First-principles data

formula & space group & functional & density of electronic states g(E) within roughly 0.2 eV on either side of the Fermi level [states/eV per atom] & ⟨v$_{F}$⟩ [10⁵ m/s] \\
\hline
orthorhombic WTiGe$_{2}$ & Pmm2, orthorhombic & WC & 0.409 & 5.795 \\